Calculated properties

Sc6Ni2Ru in Immm
functional: r²SCAN
average volume per atom: 18.9 Å³ per atom

Ca4Sb6O19 in I23, no. 197
functional: r²SCAN
Bader partial charge averaged over Ca sites: 1.66 e
Bader partial charge averaged over Sb sites: 3.08 e
Bader partial charge averaged over O sites: -1.32 e

MgAu2Zn6 in C2/m, no. 12
functional: r²SCAN
elastic tensor component C46: 24.4 GPa

MnIr6In5 in Cmmm, no. 65
functional: r²SCAN
average QTAIM atomic volume of Mn: 10.3 Å³
average QTAIM atomic volume of Ir: 19.8 Å³
average QTAIM atomic volume of In: 13.4 Å³

molybdenum monoboride in I4_1/amd, no. 141
functional: r²SCAN
color coordinate L*: 84
a* coordinate in CIELAB color space: -1
CIE b*: 9
colour coordinate C* (CIELAB): 9

Ca2Ni2Sn3 in C2/m
functional: r²SCAN
average QTAIM atomic volume of Ca: 14.8 Å³
average QTAIM atomic volume of Ni: 19.1 Å³
average QTAIM atomic volume of Sn: 27.5 Å³

Sc6SiS4 in Cmcm, no. 63
functional: r²SCAN
crystallographic density Dx: 3.45 g/cm³

SrAl2(PO4)2F2 in P2_12_12_1, no. 19
functional: r²SCAN
fluorine 2p occupation number per atom: 5.7
occupied F 2p band centre relative to the VBM: -3.67 eV

Co4Rh in I4/m, no. 87
functional: r²SCAN
elastic tensor component C16: -36.5 GPa

NaSm3GeS7 in P6_3, no. 173
functional: r²SCAN
hole effective mass mh* in the (001) plane: 1.6 mₑ
hole effective mass along [001]: 1.7 mₑ

Mg5Si3 in I4/mcm, no. 140
functional: r²SCAN
elastic tensor component C11: 101 GPa
elastic tensor component C12: 61.7 GPa
elastic tensor component C13: 31.6 GPa
elastic tensor component C33: 77.6 GPa
elastic tensor component C44: 15.4 GPa
elastic tensor component C66: 51.1 GPa

Ag4CuCl5 in R3m, no. 160
functional: r²SCAN with spin–orbit coupling
spin splitting of the valence band: 0.00 meV
spin splitting of the conduction band: 0.00 meV